DFT results

With r2SCAN+rVV10, we obtain for Hf substituting for S in free-standing monolayer 2H-MoS2 (remark: a lower bound, as the guest's own compounds aren't counted; not checked against measurements) a formation energy of the neutral defect (Mo-rich, Hf from hcp Hf) of 1.40 eV and a formation energy of the neutral defect (S-rich, Hf from hcp Hf) of 2.79 eV.
Calculations on an adatom of Ti on free-standing monolayer 2H-WS2 with HSE06 hybrid DFT (remark: the same atoms are lower as another defect; not checked against measurements) yield a neutral defect formation energy (hcp titanium reference) of 2.86 eV.
Calculations on Fe substituting for Se in free-standing monolayer 2H-WSe2 with rev-vdW-DF2 (remark: a lower bound, as the guest's own compounds aren't counted; not checked against measurements) yield a defect formation energy in the neutral charge state, W-rich limit, bulk bcc Fe as the Fe reservoir of 3.36 eV and a defect formation energy in the neutral charge state, Se-rich limit, bulk bcc Fe as the Fe reservoir of 4.10 eV.